Computed values

Calculations on Ba$_{2}$HfNbTe$_{6}$ [P3] with r2SCAN yield a cell volume per atom of 35 Å^3/atom.